Simulation summary

near-interfacial V_O defect with one H atom added, a-HfO2 on a-In3GaZn2O8, 0.8 Å into the amorphous HfO2 from interface 1; r²SCAN (remark: one site in one model; the defect moves or rebonds away from this site; a lower structure may be missing; the passivant doesn't stay bonded at the defect; not checked against measurements); hydrogen binding energy with respect to interstitial H 5.6 Å into amorphous HfO2 (positive = bound), Fermi level at the valence-band maximum of amorphous In3GaZn2O8: -0.18 eV; energy to release H to an interstitial site 5.6 Å into amorphous HfO2, Fermi level at mid-gap of amorphous In3GaZn2O8: -0.18 eV; E_b(H) referenced to H interstitial 5.6 Å inside a-HfO2, bound > 0, E_F = E_C of a-In3GaZn2O8: -0.18 eV
alpha-germanium telluride, Nb_Ge; DD-RSH-CAM (remark: spin-orbit coupling matters here, and is left out; less sure for a partly filled d or f shell; a charge may not be stable; this method missed its lab check); donor level (+/0) above E_v: 0.09 eV; donor level (+/0) below E_c: 0.46 eV